Formula, Case, Theory, Remark, Interaction energy at a separation of 3 Å [eV], Interaction energy at a separation of 3.25 Å [eV]
an isolated pair of neutral N and Xe atoms, "lowest electronic state found, relative to the separate atoms", scalar-relativistic Hartree-Fock, not checked against measurements, 0.239, 0.111